Computed values

## HfH2TeO6 (P1), (11-1) surface
r²SCAN+D4 results
remark: may be polar
surface energy γ: 1.17 J/m²

## (190)-oriented BiPt3Sb2 surface (Cmcm)
PBEsol results
surface energy γ: 0.84 J/m²

## (011)-oriented IrO6Sr3 surface (P21/c)
r2SCAN results
surface energy γ: 1.08 J/m²

## (011)-oriented Cl4Cs2Ge surface (Pnma)
r²SCAN+rVV10 results
surface energy γ: 0.25 J/m²

## (110)-oriented S8Zr21 surface (I4/m)
r2SCAN results
surface energy γ: 1.55 J/m²

## (210)-oriented BaKMoO6Sc surface (P42/mmc)
r2SCAN results
surface energy γ: 1.09 J/m²

## (01-1)-oriented Al3Ge2K3LiNa3O12 surface (P1)
r2SCAN results
surface energy γ: 0.88 J/m²

## (001)-oriented Al7MnNb7O32W surface (Pm)
r2SCAN results
remark: may be polar
surface energy γ: 0.88 J/m²

## (110)-oriented AsI3Sr3 surface (I4132)
r2SCAN results
surface energy γ: 0.28 J/m²

## (213)-oriented Cu2MgSi2 surface (I4/mmm)
PBEsol results
surface energy γ: 1.22 J/m²

## LiTaTeO6 (P42nm), (210) surface
r2SCAN results
surface energy γ: 1.38 J/m²

## (0001)-oriented C3PbTi4 surface (R-3m)
r2SCAN results
surface energy γ: 1.18 J/m²